Calculated properties

GAM gives intermetallic Ag2Sn3 in P63/mmc a D(E) averaged from about 0.2 eV below to about 0.2 eV above E_F of 0.446 states/eV per atom.

r2SCAN gives TaNb3Pt2Si4 in Cm a D(E) averaged from about 0.2 eV below to about 0.2 eV above E_F of 0.322 states/eV per atom.

r2SCAN predicts that intermetallic TiGa7 in Fm-3m (-1% equibiaxial strain in (001)) has a D(E) averaged from about 0.2 eV below to about 0.2 eV above E_F of 0.496 states/eV per atom, an E_strain of 1.144 meV atom⁻¹ and a mean biaxial stress (tension positive) of -0.997 GPa.

HSE06 gives the tin hafnium molybdenum sulfide SnHfMoS6 in P3m1 a D(E) averaged from about 0.2 eV below to about 0.2 eV above E_F of 0.110 states/eV per atom.

r2SCAN gives the titanium hafnium oxide Ti3HfO in Pm-3m a D(E) averaged from about 0.2 eV below to about 0.2 eV above E_F of 0.675 states/eV per atom, a G_VRH of 80.93 GPa, an aggregate Young's modulus Y (VRH) of 205.8 GPa, a stiffness matrix element C11 of 223.3 GPa, a stiffness matrix element C12 of 113.7 GPa and a stiffness matrix element C44 of 105.1 GPa.

PBEsol predicts that MgMn3Se2Te2 in P3m1 (on the lattice of MgZn3Se2Te2) has a D(E) averaged from about 0.2 eV below to about 0.2 eV above E_F of 0.430 states/eV per atom, a spin polarisation in the vicinity of the Fermi level of -62.43 % and a largest single-site spin moment (m_max) of 4.286 μ_B.

r2SCAN+SOC gives intermetallic Ti2CrRh in P4/mmm a D(E) averaged from about 0.2 eV below to about 0.2 eV above E_F of 0.750 states/eV per atom.

r2SCAN predicts that Au2In2Bi in P-3m1 (on the lattice of Au2In2Sb) (remark: doubtful: the k-mesh, or the interpolation on it, may be too coarse) has a D(E) averaged from about 0.2 eV below to about 0.2 eV above E_F of 0.362 states/eV per atom.

r2SCAN gives the barium lead tantalum selenide BaPbTa2Se6 in P4/mmm (remark: doubtful) a D(E) averaged from about 0.2 eV below to about 0.2 eV above E_F of 0.370 states/eV per atom.

optB86b-vdW predicts that Sr2Pd3CdBi4 in P-4m2 (remark: doubtful) has a D(E) averaged from about 0.2 eV below to about 0.2 eV above E_F of 0.325 states/eV per atom.

r2SCAN predicts that Ta4Os in I4/m has a D(E) averaged from about 0.2 eV below to about 0.2 eV above E_F of 0.551 states/eV per atom, a G_VRH of 93.13 GPa, an aggregate Young's modulus Y (VRH) of 247.6 GPa, a stiffness matrix element C11 of 345.1 GPa, a stiffness matrix element C12 of 172.4 GPa and a stiffness matrix element C13 of 192.3 GPa.

PBEsol predicts that the magnesium iron boride MgFe2B2 in I4/mmm (remark: not the ground state) has a D(E) averaged from about 0.2 eV below to about 0.2 eV above E_F of 0.476 states/eV per atom, a spin polarisation in the vicinity of the Fermi level of -52.03 %, a G_VRH of 87.76 GPa, an aggregate Young's modulus Y (VRH) of 230.4 GPa, a stiffness matrix element C11 of 262.5 GPa and a stiffness matrix element C12 of 217.6 GPa.

HSE06 gives intermetallic Ta3Pd2 in I4/mmm a D(E) averaged from about 0.2 eV below to about 0.2 eV above E_F of 0.452 states/eV per atom.

r2SCAN predicts that ThCr2Si2-type Pd2BaAs2 in I4/mmm (under an applied pressure of 3 GPa) has a D(E) averaged from about 0.2 eV below to about 0.2 eV above E_F of 0.414 states/eV per atom.

PBEsol gives the hafnium zirconium selenide Hf5ZrSe3 in R3 a D(E) averaged from about 0.2 eV below to about 0.2 eV above E_F of 0.318 states/eV per atom, a G_VRH of 50.60 GPa, an aggregate Young's modulus Y (VRH) of 133.6 GPa, a stiffness matrix element C11 of 170.3 GPa, a stiffness matrix element C12 of 89.50 GPa and a stiffness matrix element C13 of 94.20 GPa.

mBEEF predicts that Ir7RhNi2 in P3m1 (+3% uniaxial strain along [0001]) (remark: doubtful: the average over energy may be far from the value at the Fermi level itself, and can even change the other way) has a D(E) averaged from about 0.2 eV below to about 0.2 eV above E_F of 1.375 states/eV per atom.